DFT results

crystal  space group  case  theory  remark  result  experimental value
ZnCoO2  Pmmm  -  PBEsol+U  -  maximum spin magnetic moment on a single atom 2.668 μ_B  -
CoPt3  P4/nmm  -  DFT-HSE06  doubtful  maximum spin magnetic moment on a single atom 2.267 μ_B  CoPt3 (Cu3Au type, Pm-3m): ordered moment 1.64 μB (for Co, atomically ordered)
Tl2MnSnTe4  I-42m  +2% biaxial strain in the (001) plane  BLYP  -  maximum spin magnetic moment on a single atom 4.495 μ_B  -
SrOsF6  R-3  on the lattice of BaOsF6  DFT-r2SCAN  -  maximum spin magnetic moment on a single atom 1.214 μ_B  -
MgMn5Te6  P3m1  -  MVS  -  maximum spin magnetic moment on a single atom 4.508 μ_B  -
Li2BaCrO4  I-42m  spins up-down-up-down  PBEsol+U  -  maximum spin magnetic moment on a single atom 1.536 μ_B; ΔE relative to the FM-initialised state -0.259 meV per Cr atom  -
CsCrSO6  P312  spins parallel  DFT-r2SCAN  -  maximum spin magnetic moment on a single atom 1.216 μ_B  -
Ag2FeCuP2O8  P-4  -  revPBE0  doubtful: it relaxed to a cell whose proportions differ from the given one's by over 8%  maximum spin magnetic moment on a single atom 3.555 μ_B  -